Computed values

a mean-field microkinetic model on r2SCAN+rVV10//rev-vdW-DF2 (worse than guessing on published processes) run on thermal ALD of Mo on Mo(110) from MoHCp(CO)3, then CH3CH2I, then H2, doses: 10 Pa for 2 s then 100 Pa for 10 s then 100 Pa for 10 s, with 5 s purges (remark: this model missed its lab check; the model has no sink for the precursor's carbon, so any that stays limits growth; no growth of Mo, with solid MoC favoured; that may be false, as this functional puts deposition too far uphill; not yet steady) finished: net Mo loading per cycle at T = 400 °C = 0.058 atoms/nm²